r2SCAN predicts that Pb₃Hg₄Se₂Te₅ (R3m, no. 160) has a volume per atom of 38.5 Å³/atom.
PBEsol predicts that Sr₄Ca₂SnGeS₈ (C2/m, no. 12) has a volume per atom of 24.5 Å³/atom.